Simulation summary

Task: estimate the r2SCAN+rVV10 result for a surface Mo atom (bonded to H and 10 Mo, and to Si of the adsorbate; level with the adsorbate-free surface's top heavy atom; one of 2 alike) beside intact adsorbed SiH2Cl2 on clean (110) surface of molybdenum (surface coverage 0.89 nm⁻²) (remark: at best metastable, as a reacted form is lower).
Answer: d_Mo-H 1.82 angstrom, shortest Mo–Mo bond length 2.71 angstrom, maximum bond distance r_max(Mo–Mo) 3.17 angstrom and surface–adsorbate Mo–Si bond length 2.49 angstrom